{"formula": "dehydrated amorphous SiO2 with strained, exposed Si sites and 1.4 free OH/nm²", "case": "C atom (in C6H10; bonded to 3 H and C; one of 2 alike) of reacted 3-hexyne (inserted into a surface Si-O bond), adsorbed at an areal density of 0.69/nm²", "xc": "PBEsol ΔSCF on r²SCAN+rVV10 geometries", "remark": "its lab check passed, but had no case like this; one small patch, and a learned potential made the glass; the surface is metastable, as it has a lower form; other products may be lower", "C 1s binding energy (referenced to the vacuum level of the adsorbate-free surface, calibrated to one measured line) [eV]": 290.41}